Calculated properties

formula & symmetry & theory & remark & formation energy referenced to the P6/mmm phases of LaZn$_3$Si$_2$ and LaZn$_3$Pb$_2$ [meV atom⁻¹] \\
\hline
LaZn$_3$PbSi & P6$_3$/mmc & WC & doubtful: it includes the strain energy of another functional's geometry & 72.05 \\